formula, space group, system, functional, cell volume per atom [Å³ per atom]
Ba3Hf2O7, I4/mmm, -0.75% biaxial strain in the (100) plane, r2SCAN, 15.7
VGeP, P4/nmm, -, r2SCAN, 14.2